First-principles data

* LuMo5 in P4/mmm, +0.5% uniaxial strain along [100]: PBEsol electronic density of states near the Fermi level (within about 0.2 eV) 0.745 states/eV per atom, strain energy Es 0.381 meV atom⁻¹, tension-positive uniaxial stress 1.470 GPa